{"compound": "CoHfB3", "space_group": "Cmcm", "method": "DFT (PBEsol)", "D(E) averaged from about 0.4 eV below to about 0.4 eV above E_F [states/eV per atom]": 0.245}